## otherwise hydrogen-terminated Si(110) surface, band of the bend of SiH bonded to Ge and two Si (mixed with the bend of SiH bonded to three Si; 2 modes per cell) at the reacting site after the step SiH2Cl2(g) → SiHCl2* + H* (at two bonded surface atoms (bare Ge and bare Ge)), 1.3 nm² cell
r²SCAN+rVV10 results
remark: the product may have lower forms
ω_harm (lowest mode of the band): 627 cm^-1
ν̃_harm of the band's highest-wavenumber component: 638 cm^-1

## low-cristobalite SiO2(101) (single-silanol coverage: 4.9 nm⁻²), band of the skeletal bend at C bonded to Mo and O (mixed with the skeletal bend at Mo bonded to five C and O; antisymmetric Mo-C stretch of C bonded to Mo and O; the 4th highest in wavenumber of 4 such; 5 modes per cell) at the reacting site after the step Mo(CO)6 → Mo(CO)5* + CO, 1.6 nm² cell
r²SCAN+rVV10 results
remark: such values missed their lab check in r2SCAN+rVV10; the product may have lower forms; less sure, as it couples to atoms that were held
ω_harm (lowest mode of the band): 333 cm^-1
ν̃_harm of the band's highest-wavenumber component: 394 cm^-1

## β-Si3N4(0001) (NH2: 6.0 nm⁻², NH: 6.0 nm⁻²), band of the symmetric N-H stretch of hydrogen-bonded NH2 bonded to Si (the higher in wavenumber of 2 such; 2 modes per cell) at the reacting site after the step N-MoF5* + N2H4 → N-MoF4(NHNH2)* + HF (earlier: MoF6 binds at N-H and loses F as HF; one surface proton had also moved), 1.5 nm² cell
r²SCAN+rVV10 results
remark: such values missed their lab check in r2SCAN+rVV10; the product may have lower forms
ω_harm (lowest mode of the band): 3507 cm^-1
ν̃_harm of the band's highest-wavenumber component: 3529 cm^-1

## hydroxylated monoclinic HfO2(-111), with 2.3 terminal OH and 2.3 bridging OH per nm², band of the bend of OH bonded to two Hf (the higher in wavenumber of 2 such; 2 modes per cell) at the reacting site before the step O-H* + HfBr4 → O-HfBr3* + HBr, 1.3 nm² cell
r²SCAN+rVV10 results
remark: such values missed their lab check in r2SCAN+rVV10
ω_harm (lowest mode of the band): 1080 cm^-1
ν̃_harm of the band's highest-wavenumber component: 1089 cm^-1